Simulation summary

Cs3KAg2Sb2 (Pm) | HSE | theoretical energy gap 1.64 eV